Calculated properties

r2SCAN+rVV10 predicts that tricarbonyl(trimethylenemethane)ruthenium adsorbed on a full inhibitor layer of butanoic acid (bound by nPrCOOH → C4H7O2* + ½ H2; 6.3 per nm²), less one molecule per cell, on clean Ru(0001) surface (simulation cell cross-section 1.57 nm²) (remark: not checked against measurements) has an energy change on adsorption of the intact molecule (negative if bound) of -0.38 eV. HSE06-D3(BJ)//r2SCAN+rVV10 predicts that tris(cyclopentadienyl)lanthanum adsorbed on a full inhibitor layer of (dimethylamino)trimethylsilane (bound by SiMe3(NMe2) + H* → SiC3H9* + C2H7N; 2.8 per nm²) on amorphous SiO2 with 4.1 OH per 100 Å² of surface (simulation cell cross-section 1.45 nm²) (remark: not checked against measurements; one patch of a glass that a learned potential made; the slab has a lower form) has an energy change on adsorption of the intact molecule (negative if bound) of -0.94 eV.